{"compound": "Hf(NH3)F3* dissociation into HfF3* and NH3* on the Hf/N-terminated HfN(100) surface", "method": "rev-vdW-DF2", "dTS(Hf-N), breaking bond [Å]": 2.52, "magnitude of the TS imaginary frequency with the slab atoms held fixed [cm-1]": 74, "transition-state net Bader charge of the adsorbate [e]": -0.28, "ZPE difference between transition state and initial state [eV]": 0.01}